Computed values

Formula & Symmetry & Functional & Shear modulus [GPa] & Young's modulus [GPa] & Poisson ratio & Density [g/cm³] & Hydrostatic bulk modulus [GPa] & Universal anisotropy index \\
\hline
Sr$_{2}$Au$_{2}$SbAs & P$\bar{6}$m2, No. 187 & r2SCAN+rVV10 & 34.0 & 86.0 & 0.27 & 8.13 & 56.1 & 0.51 \\
Sc6NiGa5 & Cmmm & r²SCAN & 42.0 & 109 & 0.30 & 5.15 & 88.5 & 2.8 \\
Ta$_{5}$Cr & C2/m, No. 12 & r²SCAN & 56.4 & 155 & 0.37 & 15.6 & 202 & 0.05 \\
YRu$_{2}$RhB$_{2}$ & Cmmm, No. 65 & r²SCAN & 119 & 304 & 0.28 & 8.81 & 232 & 0.09 \\
Ta$_{2}$Cu & I4/mcm, No. 140 & r²SCAN & 99.6 & 258 & 0.30 & 14.9 & 213 & 0.08 \\
La$_{4}$RhO$_{7}$ & C2/m, No. 12 & r²SCAN & 53.1 & 140 & 0.32 & 6.89 & 119 & 1.2 \\
Ba$_{2}$CuGa$_{3}$ & Pmm2, No. 25 & r²SCAN & 20.0 & 51.7 & 0.29 & 5.45 & 40.8 & 0.22 \\
SrCo2Ga9 & P6/mmm & r²SCAN & 54.1 & 134 & 0.24 & 6.75 & 86.9 & 0.07 \\